Simulation summary

* H3PO4-aided aqueous reaction of water with the SiO2 model cluster Si(OH)3-OSi(OSiH3)3 that breaks the Si–O bond, 3 further explicit waters, etchant at 1 mol/L, associative path: LC-ωPBE-D3(BJ)/SMD//B3LYP-D4 (remark: this method missed its lab check) Gibbs energy barrier at 25 °C (largest rise from the reactants or any minimum reached first) 64.3 kJ/mol, log10 of the Eyring rate per bond in s⁻¹ (25 °C, 1 mol/L of etchant) 1.5
* wet-chemical oxidation of the Si-Ge bond in SiGe (Si(GeH3)2(OH)-GeH3 cluster) by F⁻-containing aqueous H2O2, 3 further explicit waters, etchant at 1 mol/L, its parts already together, an alternative to the lowest path found, multistep oxidation: PBE0-D3(BJ)/SMD//B3LYP-D4 (remark: this method missed its lab check; rough, as a constrained structure stands in for a saddle; ωB97M-V's barriers for Ge and SiGe are far above those from measured etch rates) Gibbs energy barrier at 25 °C (largest rise from the reactants or any minimum reached first) 82.3 kJ/mol
* scission of the Sn-O linkage in Sn(CH3)(OH)2-OSn(OH)2CH3, a cluster model for a tin-oxo photoresist, by the H2PO4⁻ anion in water, 3 further explicit waters, etchant at 1 mol/L, a path on which the metal first binds the new group: r2SCAN-D4/SMD//B3LYP-D4 (remark: this method missed its lab check; rough, as its top isn't a saddle; the metal has fewer neighbors than in many solids, so may react far more easily than its film; the metal may hold too few waters; ωB97M-V's barriers on metals are below measured ones; forms with a further bridge, which can be much lower, were left out) Gibbs energy barrier at 25 °C (largest rise from the reactants or any minimum reached first) 25.5 kJ/mol, log10 of the Eyring rate per bond in s⁻¹ (25 °C, 1 mol/L of etchant) 8.3
* Si–N bond cleavage in Si(CH3)(NH2)2-NHSiH3 (a cluster model of SiCN) by aqueous F⁻ in the presence of NH4⁺, 3 further explicit waters, etchant at 1 mol/L, its parts already together, an alternative to the lowest path found, associative path: r2SCAN-D4/SMD//B3LYP-D4 (remark: this method missed its lab check; ωB97M-V's Si-N barriers are far below those from measured etch rates) Gibbs energy barrier at 25 °C (largest rise from the reactants or any minimum reached first) 81.3 kJ/mol